Computed values

## Si, N_i center, charge 0, spin 1/2, about Cs symmetry, nucleus: Si with 4 Si at 2.36 to 2.45 Å, 5.66 Å from the atom with the most spin
HSE06 results
Voronoi spin population of the atom: 0.060 electrons
PAW-sphere s spin population of the atom: 0.010 electrons
net p-electron spin within the atom's projector augmented-wave sphere: 0.021 electrons